We ran DFT (PBEsol) on Ti2Ge [I4/mcm] and found that its density of states within about 0.2 eV of the Fermi energy is 0.527 states/eV per atom, its direction-averaged ωp is 3.361 eV, its ħω_p,ab is 2.731 eV, its Drude plasma frequency for light polarized along c is 4.356 eV, its ρ × λ (directional average) is 16.84 10⁻¹⁶ Ω m² and its ab-plane ρ × λ is 23.32 10⁻¹⁶ Ω m².